First-principles data

Hg$_4$Zn$_3$Cd$_3$S$_6$Te$_4$ in Cm by DFT (r2SCAN) → volume per atom 27 Å3/atom
Ni$_2$SnAs(0 0 1) surface in Pmmn, 19.5 Å film by r²SCAN+rVV10 → workfunction 4.6 eV
Al$_2$NP in Pmc2$_1$ by PET-OMAD-S+D3(BJ) (machine-learned potential) → formation energy from the elements -0.9 eV per atom
NiPt$_3$Ge$_2$ in Pmc2$_1$ by hybrid DFT (HSE06) → formation energy from the elements -0.5 eV per atom
zinc monoselenide(1 0 1) surface in P4$_2$/mnm, 10.4 Å film by DFT (PBEsol) → surface energy γ 0.4 J/m² [measured: ZnSe (F-43m): surface energy = 0.6 J/m² ((110) face, fracture energy, fracture experiments)]
Ag2GeO3 in Cmc21, (100) surface, 9.7 Å film by MACE-MPA-0 (machine-learned potential) → surface energy γ 0.2 J/m²
BaNi$_2$Al$_9$ in P6/mmm by DFT (r2SCAN) → cell length a 7.904 Å, unit-cell edge length c 3.958 Å [measured: a = 7.93, c = 3.96 Å (single crystal, X-ray diffraction)]
La$_5$TlSe$_4$ in I4/m by SOGGA → volume per atom 28 Å3/atom
K$_3$Rb$_5$Pd$_4$S$_4$Se$_4$ in P1 by DFT (PBEsol) → theoretical E$_{gap}$ 0.9 eV
ordered CdS$_{0.5}$Te$_{0.5}$ in Pmn2$_1$ by hybrid DFT (HSE06) → theoretical E$_g$^dir 1.222 eV
PdPt$_3$Au$_2$Zn$_2$ in I4mm by PET-OMat-S (machine-learned potential) → VRH shear modulus G 41.92 GPa, Young's modulus (Voigt–Reuss–Hill average) 116.2 GPa, Γ-point frequency of the computational cell's topmost phonon branch 207.2 cm-1, alloy formation enthalpy from the P4/mmm parent compounds Pd$_2$AuZn and Pt$_2$AuZn -0.369 meV per atom, Poisson's ratio (Hill) 0.385, longitudinal sound velocity v$_l$ (polycrystalline) 3.727 km s⁻¹
Ca$_3$LaY$_3$Te$_8$ in R$\bar{3}$m, substitutional scandium impurity at the yttrium site, 1 in 6 by DFT (r2SCAN) → average DOS within approximately ±0.4 eV of the Fermi level 0.354 states/eV per atom
MnFe$_2$C in P2$_1$/c by DFT (r2SCAN) (remark: doubtful: it includes the strain energy of another functional's geometry) → formation energy from the elements 0.2 eV per atom
Ag$_7$In in Fm$\bar{3}$m, substitutional zinc impurity at the indium site, 1 in 4 by DFT (r2SCAN) → cell length a 8.254 Å, mean dopant–neighbour distance over the 12 closest atoms 2.867 Å, change in average atomic volume -1.251 %
Y3ScBiTe3 in Amm2 by LAK (remark: doubtful: it includes the strain energy of another functional's geometry) → formation energy from the elements -1.1 eV per atom
A15 Nb$_3$Si in Pm$\bar{3}$n by PBEsol+DMFT → max. long-lived d moment (PM state) 0.144 Bohr magnetons, largest instantaneous d-shell magnetic moment 1.728 Bohr magnetons
Ti$_5$Co$_4$Pd in P4/mmm, substitutional zinc impurity at the cobalt site (13-fold site), 1 in 16 by BEEF-vdW (remark: doubtful: it includes the strain energy of another functional's geometry) → ΔE$_{sub}$ 0.7 eV
Rh2MoO6 in P42/mnm, (001) surface, 4.5 Å film by DFT (LDA) (remark: doubtful: it includes the strain energy of another functional's geometry) → surface energy γ 2.5 J/m²
Ca$_3$HfTi$_2$Ir$_3$Ga$_3$ in Imm2 by DFT (r2SCAN) → harmonic mean of the directional hole effective masses 0.792 m_e, VRH shear modulus G 51.63 GPa, Young's modulus (Voigt–Reuss–Hill average) 137.1 GPa, alloy formation enthalpy from the F$\bar{4}$3m parent compounds CaTiIrGa and CaHfIrGa -0.469 meV per atom, Poisson's ratio (Hill) 0.327, longitudinal sound velocity v$_l$ (polycrystalline) 4.568 km s⁻¹
CsNaCd2Sb2 in P-3m1, (11-20) surface, 12.1 Å film by r²SCAN+D3(BJ)-ATM → ionization energy 3.7 eV
Fe4Ir, (110) film, about 9 Å thick ({310} on the underlying cubic axes), with Mo for the outermost Fe by DFT (r2SCAN) → workfunction 3.9 eV
Hf2Zn3Ga in Pmm2, Sn substituting for Zn (next to 2 Ga and 1 Zn), 1 in 18 by DFT (PBEsol) → average DOS within approximately ±0.4 eV of the Fermi level 0.409 states/eV per atom
MgCd$_3$Sn$_2$O$_8$ in Imm2, substitutional indium impurity at the tin site, 1 in 4 by DFT (r2SCAN) → cell length a 6.332 Å, cell length b 6.422 Å, unit-cell edge length c 9.284 Å, mean dopant–neighbour distance over the 6 closest atoms 2.193 Å, change in average atomic volume 0.130 %
NiAl$_2$, (100)-oriented film, about 8 Å thick ({100} on the underlying tetragonal axes) by optB88-vdW → average DOS within approximately ±0.2 eV of the Fermi level 0.323 states/eV per atom
LaIr$_2$Al$_3$ in Cmcm, neutral iridium on the aluminum site (5-fold site), 24-atom cell, from the pure elements by DFT (PBEsol) → defect formation enthalpy ΔH$_f$ 1.4 eV
BaCaIrGa in R3m by DFT (PBEsol) → bulk modulus 26 GPa
Sc$_3$Co$_2$Zn(1 0 1) surface in P4/mmm, 11.8 Å film by vdW-DF → average DOS within approximately ±0.2 eV of the Fermi level 0.879 states/eV per atom
BaVS3 in C2221, (110) surface, 11.4 Å film by hybrid DFT (HSE06) → electron affinity (EA) 2.9 eV
potassium hexafluoroiridate(V) in R$\bar{3}$m, (11$\bar{2}$0) surface, 7.6 Å film by HISS → ionization energy 9.6 eV
Li$_3$OsO$_4$(0 1 0) surface in C2/m, 4.3 Å film by DFT (r2SCAN) (remark: not the ground state) → net magnetization 0.2 μB/atom
Mo3VS3Te5 in P1, Bi substituting for Mo (site 1 of 3), 1 in 6 by rVV10 (remark: doubtful: it relaxed to a cell whose proportions differ from the given one's by over 8%) → average DOS within approximately ±0.4 eV of the Fermi level 0.558 states/eV per atom
HfZrN in P3m1, substitutional fluorine impurity at the nitrogen site, 1 in 9 by WC → average DOS within approximately ±0.4 eV of the Fermi level 0.706 states/eV per atom